InGaZnO4 with an amorphous structure, O atom (bonded to 2 In and 1 Zn; 3.24 Å from the defect) at an O vacancy holding one H (charge -1; as H on metal; the missing O was bonded to 2 In and 1 Ga; nearest metals In at 1.9 Å, In at 2.5 Å, Ga at 3.1 Å, Ga at 3.7 Å and Ga at 3.8 Å) by r²SCAN (remark: not checked against measurements; a learned potential made the glass; it may ionize in a larger cell; metals trap two of the electrons, and in HSE06 such forms are almost never as stable as charge +1; without the cell's charged background, about 0.2 eV higher per unit of positive charge; with the core hole its sign may differ) -> initial-state O 1s binding-energy shift (relative to its element's mean in the defect-free film) -0.69 eV, initial-state O 1s binding-energy shift (relative to the same atom without the defect) -0.07 eV